First-principles data

Crystal, Case, Theory, Remark, Result
MoF6(ads) on O-precovered Mo(321) with an O areal density of 10.8 × 10^14 cm⁻², 1.11 nm² cell, r2SCAN+rVV10//rev-vdW-DF2, "the same calculation in rev-vdW-DF2 missed its lab check on clean surfaces; the layer rearranges into a higher form than its reference, and a lower one may exist; it may split as it lands", adsorption energy ΔE_ads (exothermic negative) -2.29 eV
Ru(cymene)(tmm) adsorbed on Ru(0001) precovered with 7.5 CO per nm², "1.59 nm² cell, cymene: p-cymene, tmm: trimethylenemethane", r2SCAN+rVV10//rev-vdW-DF2, the same calculation in rev-vdW-DF2 missed its lab check on clean surfaces, adsorption energy ΔE_ads (exothermic negative) -2.24 eV; weakening of adsorption relative to the clean surface (positive if weaker) 0.04 eV